[DFT (r2SCAN)] MgB₂C₂ (Cmce), (1 1 1) slab, B-terminated, with C, B, C and BC beneath, from the bulk band edges: E_vac − E_CBM = 3.38 eV
[r²SCAN+rVV10] Al₂SrSiS₆ (C2/c), (1 3 1) slab, S-terminated, with Sr beneath: outward shift δz of outer S atoms with respect to mid-slab = -0.18 angstrom
[r²SCAN with HSE06 band edges] AgDy₃GeS₇ (P6₃), V_Dy, defect formation energy minimized over growth conditions (remark: further charges may be stable): defect formation enthalpy with the Fermi energy at midgap = 0.76 eV
[DFT (r2SCAN)] AlPdNi₄P (P4/mmm), (1 0 0) slab, Ni₂Al-terminated, with Ni₂PdP beneath: work function = 4.43 eV